Computed values

alpha-Ti (P63/mmc), +0.8% biaxial strain in the (0001) plane by GFN1-xTB (tight binding) (remark: without LO-TO splitting) → ω_max(Γ) 306 1/cm
SiO2 (P6422) by DFT-r2SCAN → unit-cell parameter a 5.062 Å, lattice parameter c 5.544 Å, crystal density 2.433 g/cm^3, average nearest-neighbor distance 1.609 Å, smallest first-neighbour distance of silicon 1.609 Å, maximum first-shell bond length around silicon 1.609 Å [experiment: a = 5.02, c = 5.48 Å (β-quartz), density = 2533 kg/m³ (β-quartz, high-temperature phase)]
tetragonal PtY2Zn (No. 123), (001) biaxial strain, ε = +0.5% by SevenNet-l3i5 (machine-learned potential) → strain energy per atom 0.325 meV/atom, mean in-plane normal stress in the tension-positive convention 0.466 GPa
orthorhombic GeSi7 (No. 38), (100) biaxial strain, ε = +0.5% by optB86b-vdW → orientationally averaged effective hole mass (harmonic average) 0.198 m0
wurtzite AlAs (No. 186) by GFN1-xTB (tight binding) → bulk elastic modulus 67 GPa [experiment: AlAs (zincblende, F-43m): bulk modulus = 77 GPa]
trigonal AlGaN2 (No. 156) by DFT-PBE → orientationally averaged effective hole mass (harmonic average) 0.661 m0
orthorhombic C3CrTa2 (No. 71) by DFT-PBEsol → atomic volume 10.3 Å³ per atom
orthorhombic GeO4Zr (No. 65) by DFT-PBE → static relative permittivity 26.8
Al2PAs (R3m), +1.5% uniaxial strain along [11-20], other dimensions held by GFN1-xTB (tight binding) (remark: without LO-TO splitting) → ω_max(Γ) 386 1/cm
monoclinic Pb2SeTe (No. 12) by DFT (LDA) → atomic volume 29.5 Å³ per atom
orthorhombic GeO6Si2 (No. 21), (100) biaxial strain, ε = +3.6% by DFT-r2SCAN (remark: doubtful) → orientationally averaged effective hole mass (harmonic average) 2.626 m0
tetragonal CHfNNb (No. 123) by MACE-MPA-0 (machine-learned potential) → Voigt–Reuss–Hill shear modulus 165.9 GPa, VRH-averaged elastic modulus E 422.0 GPa, stiffness matrix element C11 556.5 GPa, stiffness matrix element C12 249.8 GPa, stiffness matrix element C13 151.3 GPa, stiffness matrix element C33 560.8 GPa
S2Zr, 2D form, same cell size and shape as ZrSe2 by DFT-HSE06 → calculated E_gap 2.29 eV
tetragonal Cl6Cs2NaY (No. 123), under 8 GPa by DFT-r2SCAN → unit-cell parameter a 7.061 Å, lattice parameter c 5.074 Å, crystal density 3.875 g/cm^3, average nearest-neighbor distance 2.709 Å, average distance from the Y site to its 6 nearest neighbors 2.515 Å
tetragonal C2GePb (No. 115) by PET-OMat-S (machine-learned potential) → lowest zone-center optical phonon frequency (negative if imaginary) 132.1 1/cm
Zn3O2S (Imm2), at 6 GPa by DFT-PBE → maximum first-shell bond length around zinc 2.003 Å, volume strain εV -5.048 %
monoclinic SnTe6TiW (No. 8) by PET-OMat-S (machine-learned potential) → atomic volume 29.1 Å³ per atom
tetragonal BaPd2Sb2 (No. 123) by DFT (LDA) → density of states within about 0.2 eV of the Fermi energy 0.404 states/eV per atom
GeSe, sheet by DFT (LDA) → lowest zone-center optical phonon frequency (negative if imaginary) 71.30 1/cm
hexagonal Co3Ge2SiTi3 (No. 174) by DFT-PBEsol → ΔEf -0.73 eV/atom
ScNbO4 (P-4m2), on the lattice of YNbO4 by rSCAN (remark: doubtful) → orientationally averaged effective hole mass (harmonic average) 1.692 m0
GaSe, 2D form, in-plane εxx = εyy = -2% by DFT-PBEsol → valence band maximum below the vacuum level 5.96 eV
Sc4YN5 (I4/mmm), +1% uniaxial strain along [001] by DFT-PBEsol → density of states within about 0.2 eV of the Fermi energy 0.029 states/eV per atom, strain energy per atom 1.229 meV/atom, uniaxial stress (+ tensile, − compressive) 3.426 GPa
tetragonal CdO2Zn (No. 129) by DFT (LDA) (remark: doubtful: it includes the strain energy of another functional's geometry) → ΔEf -0.93 eV/atom
hexagonal MoReTe4 (No. 187) by vdW-DF-cx → net magnetization 0.08 Bohr magnetons per atom
orthorhombic Al2LaO6Y (No. 44), shear strain of +1.8% between the [001] and [100] directions by PET-OMAD-S (machine-learned potential) → strain energy per atom 0.811 meV/atom, stress in shear 1.366 GPa
orthorhombic InN4Sc3 (No. 47), shear strain of +3% between the [100] and [010] directions by DFT-PBE → strain energy per atom 4.948 meV/atom, stress in shear 4.434 GPa
trigonal MoS2Se2W (No. 156), (0001) biaxial strain, ε = +0.75% by PET-MAD-S 1.6+D3(BJ) (machine-learned potential) → strain energy per atom 1.599 meV/atom, mean in-plane normal stress in the tension-positive convention 1.780 GPa
trigonal Al5GaP6 (No. 157), (0001) biaxial strain, ε = -1.6% by DFT-PBE (remark: without LO-TO splitting) → ω_max(Γ) 444 1/cm
corundum-type O3Ti2 (No. 167), uniaxial strain ∥ [0001]: +1.5% by DFT-PBE (remark: doubtful) → density of states within about 0.2 eV of the Fermi energy 0.470 states/eV per atom
monoclinic Ge3Si (No. 12), (100) biaxial strain, ε = -0.8% by DFT-PBEsol → lowest zone-center optical phonon frequency (negative if imaginary) 77.03 1/cm
In4TeSeS2 (Pm) by PBE+D3(BJ) → effective mass of electrons 0.26 m0